Calculated properties

HSE06 on r2SCAN geometries predicts that an In atom (neighbours O at 2.08, 2.14, 2.15, 2.22, 2.24 and 2.30 Å; nearest metal Zn at 2.92 Å; 4.73 Å from the defect) at an O vacancy (charge +1; the missing O was bonded to 1 Ga and 2 Zn; nearest metals Ga at 1.8 Å, Zn at 2.1 Å, Zn at 2.1 Å, Zn at 3.2 Å and Zn at 3.5 Å) in a-InGaZnO4 obtained at a quenching rate of 3 K ps⁻¹ (remark: not checked against measurements; a learned potential made the glass; this method's Ga and In couplings were 30 to 70% too small in two measured radicals; the isotropic part lacks core polarization; this form is never the stable one in HSE06) has an isotropic hyperfine parameter a for In-115 of 83.7 MHz, a ¹¹⁵In hyperfine coupling tensor principal component (smallest in magnitude) of 82.6 MHz, an intermediate-magnitude principal value of the ¹¹⁵In hyperfine tensor of 83.1 MHz and a ¹¹⁵In A-tensor principal value (largest by absolute value) of 85.3 MHz.
DFT-r2SCAN gives an In atom (neighbours O at 2.03, 2.05, 2.13 and 2.17 Å; nearest metal Ga at 3.29 Å; 4.56 Å from the defect) at an O vacancy holding two H (charge +1; as H2; the missing O was bonded to 3 Ga; nearest metals Ga at 1.8 Å, Ga at 2.2 Å, Ga at 2.3 Å, Ga at 3.3 Å and In at 3.4 Å) in amorphous oxide of In and Ga in the atomic ratio 1:1 (remark: not checked against measurements; a learned potential made the glass; it may ionize in a larger cell; this method's Ga and In couplings were 30 to 70% too small in two measured radicals; the isotropic part lacks core polarization; this form is never the stable one in HSE06) an isotropic hyperfine parameter a for In-115 of 83.4 MHz, a ¹¹⁵In hyperfine coupling tensor principal component (smallest in magnitude) of 82.8 MHz, an intermediate-magnitude principal value of the ¹¹⁵In hyperfine tensor of 82.9 MHz and a ¹¹⁵In A-tensor principal value (largest by absolute value) of 84.5 MHz.
DFT-r2SCAN predicts that an In atom (neighbours O at 2.11, 2.12, 2.13, 2.21 and 2.32 Å; nearest metal Zn at 3.10 Å; 2.49 Å from the defect) at an O vacancy (charge +1; the missing O was bonded to 2 In and 2 Zn; nearest metals Zn at 1.8 Å, In at 2.2 Å, In at 2.5 Å, Zn at 2.6 Å and Ga at 3.3 Å) in amorphous 1:1:2 indium-gallium-zinc oxide (remark: not checked against measurements; a learned potential made the glass; this method's Ga and In couplings were 30 to 70% too small in two measured radicals; the isotropic part lacks core polarization; this form is never the stable one in HSE06) has an isotropic hyperfine parameter a for In-115 of 409 MHz, a ¹¹⁵In hyperfine coupling tensor principal component (smallest in magnitude) of 394 MHz, an intermediate-magnitude principal value of the ¹¹⁵In hyperfine tensor of 396 MHz and a ¹¹⁵In A-tensor principal value (largest by absolute value) of 436 MHz.
HSE06 on r2SCAN geometries gives an In atom (neighbours O at 2.15, 2.16, 2.16, 2.19 and 2.29 Å; nearest metal In at 3.13 Å; 2.47 Å from the defect) at an O vacancy (charge +1; the missing O was bonded to 2 In, 1 Ga and 1 Zn; nearest metals Ga at 2.1 Å, In at 2.2 Å, In at 2.5 Å, Zn at 2.5 Å and In at 3.5 Å) in amorphous 5:1:3 indium-gallium-zinc oxide (remark: not checked against measurements; a learned potential made the glass; the structure isn't a minimum in HSE06; it may ionize in a larger cell; this method's Ga and In couplings were 30 to 70% too small in two measured radicals; the isotropic part lacks core polarization; this form is never the stable one in HSE06) an isotropic hyperfine parameter a for In-115 of 780 MHz, a ¹¹⁵In hyperfine coupling tensor principal component (smallest in magnitude) of 759 MHz, an intermediate-magnitude principal value of the ¹¹⁵In hyperfine tensor of 760 MHz and a ¹¹⁵In A-tensor principal value (largest by absolute value) of 821 MHz.
HSE06 on r2SCAN geometries gives an In atom (neighbours O at 2.11, 2.12, 2.15 and 2.21 Å; nearest metal Ga at 3.24 Å; 2.31 Å from the defect) with the most spin in its sphere at an O vacancy (charge +1; the missing O was bonded to 3 In and 1 Zn; nearest metals In at 2.3 Å, Zn at 2.5 Å, In at 2.5 Å, In at 2.6 Å and In at 3.0 Å) in amorphous 1:3:6 indium-gallium-zinc oxide (remark: not checked against measurements; a learned potential made the glass; it may ionize in a larger cell; this method's Ga and In couplings were 30 to 70% too small in two measured radicals; the isotropic part lacks core polarization; this form is never the stable one in HSE06) an isotropic hyperfine parameter a for In-115 of 3359 MHz, a ¹¹⁵In hyperfine coupling tensor principal component (smallest in magnitude) of 3313 MHz, an intermediate-magnitude principal value of the ¹¹⁵In hyperfine tensor of 3318 MHz and a ¹¹⁵In A-tensor principal value (largest by absolute value) of 3446 MHz.
DFT-r2SCAN gives an In atom (neighbours O at 2.10, 2.12, 2.13 and 2.20 Å; nearest metal Ga at 3.13 Å; 2.39 Å from the defect) at an O vacancy (charge +1; the missing O was bonded to 2 In and 1 Ga; nearest metals Ga at 2.0 Å, In at 2.3 Å, In at 2.4 Å, Ga at 2.9 Å and In at 3.5 Å) in amorphous In-Ga oxide (In:Ga = 3:1) (remark: not checked against measurements; a learned potential made the glass; it may ionize in a larger cell; this method's Ga and In couplings were 30 to 70% too small in two measured radicals; the isotropic part lacks core polarization; this form is never the stable one in HSE06) an isotropic hyperfine parameter a for In-115 of 481 MHz, a ¹¹⁵In hyperfine coupling tensor principal component (smallest in magnitude) of 472 MHz, an intermediate-magnitude principal value of the ¹¹⁵In hyperfine tensor of 474 MHz and a ¹¹⁵In A-tensor principal value (largest by absolute value) of 498 MHz.
DFT-r2SCAN gives an In atom (neighbours O at 2.06, 2.11, 2.12, 2.15 and 2.20 Å; nearest metal In at 3.13 Å; 2.78 Å from the defect) at interstitial H (charge 0; as H on metal; nearest metals Zn at 1.7 Å, Zn at 2.4 Å, In at 2.8 Å, In at 3.1 Å and Zn at 3.2 Å) in amorphous In-Zn oxide (In:Zn = 2:1) (remark: a learned potential made the glass; the structure isn't a minimum in HSE06; this method's Ga and In couplings were 30 to 70% too small in two measured radicals; the isotropic part lacks core polarization; this form is never the stable one in HSE06) an isotropic hyperfine parameter a for In-115 of -41.4 MHz, a ¹¹⁵In hyperfine coupling tensor principal component (smallest in magnitude) of -40.5 MHz, an intermediate-magnitude principal value of the ¹¹⁵In hyperfine tensor of -41.5 MHz and a ¹¹⁵In A-tensor principal value (largest by absolute value) of -42.1 MHz.
HSE06 on r2SCAN geometries predicts that an In atom (neighbours O at 2.12, 2.16, 2.18, 2.19, 2.19 and 2.51 Å; nearest metal Zn at 2.99 Å; 3.95 Å from the defect) at an O vacancy holding one H (charge 0; as H on metal; the missing O was bonded to 2 In and 1 Ga; nearest metals Ga at 1.6 Å, In at 1.8 Å, In at 3.2 Å, Ga at 3.2 Å and Zn at 3.5 Å) in amorphous 2:1:2 indium-gallium-zinc oxide (remark: not checked against measurements; a learned potential made the glass; this method's Ga and In couplings were 30 to 70% too small in two measured radicals; the isotropic part lacks core polarization; this form is never the stable one in HSE06) has an isotropic hyperfine parameter a for In-115 of -33.6 MHz, a ¹¹⁵In hyperfine coupling tensor principal component (smallest in magnitude) of -32.8 MHz, an intermediate-magnitude principal value of the ¹¹⁵In hyperfine tensor of -33.2 MHz and a ¹¹⁵In A-tensor principal value (largest by absolute value) of -34.8 MHz.
DFT-r2SCAN gives an In atom (neighbours O at 2.05, 2.09, 2.10, 2.15 and 2.32 Å; nearest metal In at 3.20 Å; 4.94 Å from the defect) at an O vacancy (charge +1; the missing O was bonded to 2 Ga and 1 Zn; nearest metals Ga at 1.8 Å, Ga at 1.8 Å, Zn at 2.1 Å, Ga at 2.9 Å and Zn at 3.5 Å) in amorphous 1:3:2 indium-gallium-zinc oxide (remark: not checked against measurements; a learned potential made the glass; this method's Ga and In couplings were 30 to 70% too small in two measured radicals; the isotropic part lacks core polarization; this form is never the stable one in HSE06) an isotropic hyperfine parameter a for In-115 of 25.2 MHz, a ¹¹⁵In hyperfine coupling tensor principal component (smallest in magnitude) of 23.9 MHz, an intermediate-magnitude principal value of the ¹¹⁵In hyperfine tensor of 24.1 MHz and a ¹¹⁵In A-tensor principal value (largest by absolute value) of 27.6 MHz.
HSE06 on r2SCAN geometries predicts that an In atom (neighbours O at 2.14, 2.15, 2.18 and 2.21 Å; nearest metal In at 3.09 Å; 1.96 Å from the defect) with the most spin in its sphere at an O vacancy (charge +1; the missing O was bonded to 2 In and 1 Zn; nearest metals In at 2.0 Å, Zn at 2.1 Å, In at 2.2 Å, Ga at 3.5 Å and In at 3.5 Å) in amorphous In-Ga-Zn oxide (In:Ga:Zn = 4:2:3) (remark: not checked against measurements; a learned potential made the glass; it may ionize in a larger cell; this method's Ga and In couplings were 30 to 70% too small in two measured radicals; the isotropic part lacks core polarization; this form is never the stable one in HSE06) has an isotropic hyperfine parameter a for In-115 of 3514 MHz, a ¹¹⁵In hyperfine coupling tensor principal component (smallest in magnitude) of 3455 MHz, an intermediate-magnitude principal value of the ¹¹⁵In hyperfine tensor of 3460 MHz and a ¹¹⁵In A-tensor principal value (largest by absolute value) of 3627 MHz.
LAK on r2SCAN geometries gives an In atom (neighbours O at 2.13, 2.14, 2.15, 2.18, 2.25 and 2.33 Å; nearest metal In at 3.22 Å; 5.32 Å from the defect) at an O vacancy (charge +1; the missing O was bonded to 1 Ga and 2 Zn; nearest metals Ga at 1.8 Å, Zn at 2.0 Å, Zn at 2.8 Å, Zn at 3.0 Å and Zn at 3.3 Å) in amorphous 2:1:1 indium-gallium-zinc oxide (remark: not checked against measurements; a learned potential made the glass; the isotropic part lacks core polarization; this form is never the stable one in HSE06) an isotropic hyperfine parameter a for In-115 of 72.2 MHz, a ¹¹⁵In hyperfine coupling tensor principal component (smallest in magnitude) of 67.4 MHz, an intermediate-magnitude principal value of the ¹¹⁵In hyperfine tensor of 68.0 MHz and a ¹¹⁵In A-tensor principal value (largest by absolute value) of 81.0 MHz.
HSE06 on r2SCAN geometries predicts that an In atom (neighbours O at 2.03, 2.12, 2.12, 2.35, 2.38 and 2.54 Å; nearest metal Zn at 3.15 Å; 4.85 Å from the defect) at an O vacancy (charge +1; the missing O was bonded to 4 In; nearest metals In at 1.9 Å, In at 2.2 Å, In at 2.7 Å, In at 2.7 Å and Zn at 3.1 Å) in amorphous In-Zn oxide (In:Zn = 1:1) (remark: not checked against measurements; a learned potential made the glass; it may ionize in a larger cell; this method's Ga and In couplings were 30 to 70% too small in two measured radicals; the isotropic part lacks core polarization; this form is never the stable one in HSE06) has an isotropic hyperfine parameter a for In-115 of 71.9 MHz, a ¹¹⁵In hyperfine coupling tensor principal component (smallest in magnitude) of 71.0 MHz, an intermediate-magnitude principal value of the ¹¹⁵In hyperfine tensor of 71.0 MHz and a ¹¹⁵In A-tensor principal value (largest by absolute value) of 73.6 MHz.
HSE06 on r2SCAN geometries predicts that an In atom (neighbours O at 2.07, 2.10, 2.14 and 2.14 Å; nearest metal Zn at 3.01 Å; 2.26 Å from the defect) at an O vacancy (charge +1; the missing O was bonded to 3 In and 1 Zn; nearest metals Zn at 1.8 Å, In at 2.3 Å, In at 2.5 Å, In at 2.8 Å and In at 2.9 Å) in amorphous 5:1:6 indium-gallium-zinc oxide (remark: not checked against measurements; a learned potential made the glass; it may ionize in a larger cell; this method's Ga and In couplings were 30 to 70% too small in two measured radicals; the isotropic part lacks core polarization; this form is never the stable one in HSE06) has an isotropic hyperfine parameter a for In-115 of 1336 MHz, a ¹¹⁵In hyperfine coupling tensor principal component (smallest in magnitude) of 1291 MHz, an intermediate-magnitude principal value of the ¹¹⁵In hyperfine tensor of 1293 MHz and a ¹¹⁵In A-tensor principal value (largest by absolute value) of 1423 MHz.
DFT-r2SCAN predicts that an In atom (neighbours O at 2.09, 2.13, 2.15, 2.24, 2.26 and 2.31 Å; nearest metal In at 3.25 Å; 3.88 Å from the defect) at an O vacancy (charge +1; the missing O was bonded to 1 In, 1 Ga and 1 Zn; nearest metals Ga at 1.7 Å, Zn at 2.0 Å, In at 2.1 Å, In at 3.2 Å and Zn at 3.5 Å) in amorphous 2:3:1 indium-gallium-zinc oxide (remark: not checked against measurements; a learned potential made the glass; this method's Ga and In couplings were 30 to 70% too small in two measured radicals; the isotropic part lacks core polarization; this form is never the stable one in HSE06) has an isotropic hyperfine parameter a for In-115 of 58.1 MHz, a ¹¹⁵In hyperfine coupling tensor principal component (smallest in magnitude) of 55.9 MHz, an intermediate-magnitude principal value of the ¹¹⁵In hyperfine tensor of 56.2 MHz and a ¹¹⁵In A-tensor principal value (largest by absolute value) of 62.2 MHz.
HSE06 on r2SCAN geometries predicts that an In atom (neighbours O at 2.20, 2.22, 2.26, 2.28, 2.29, 2.30 and 2.50 Å; nearest metal In at 3.10 Å; 4.39 Å from the defect) at an O vacancy (charge +1; the missing O was bonded to 3 In; nearest metals In at 2.0 Å, In at 2.1 Å, In at 2.3 Å, In at 3.3 Å and Ga at 3.6 Å) in amorphous 3:1:1 indium-gallium-zinc oxide (remark: not checked against measurements; a learned potential made the glass; it may ionize in a larger cell; this method's Ga and In couplings were 30 to 70% too small in two measured radicals; the isotropic part lacks core polarization; this form is never the stable one in HSE06) has an isotropic hyperfine parameter a for In-115 of 181 MHz, a ¹¹⁵In hyperfine coupling tensor principal component (smallest in magnitude) of 180 MHz, an intermediate-magnitude principal value of the ¹¹⁵In hyperfine tensor of 181 MHz and a ¹¹⁵In A-tensor principal value (largest by absolute value) of 183 MHz.
HSE06 on r2SCAN geometries gives an In atom (neighbours O at 2.09, 2.11, 2.17, 2.18 and 2.24 Å; nearest metal Ga at 3.10 Å; 2.15 Å from the defect) at an O vacancy (charge +1; the missing O was bonded to 1 In and 2 Ga; nearest metals Ga at 1.8 Å, Ga at 2.0 Å, In at 2.1 Å, Ga at 3.6 Å and Ga at 3.6 Å) in amorphous oxide of In and Ga in the atomic ratio 1:5 (remark: not checked against measurements; a learned potential made the glass; this method's Ga and In couplings were 30 to 70% too small in two measured radicals; the isotropic part lacks core polarization; this form is never the stable one in HSE06) an isotropic hyperfine parameter a for In-115 of 558 MHz, a ¹¹⁵In hyperfine coupling tensor principal component (smallest in magnitude) of 531 MHz, an intermediate-magnitude principal value of the ¹¹⁵In hyperfine tensor of 534 MHz and a ¹¹⁵In A-tensor principal value (largest by absolute value) of 608 MHz.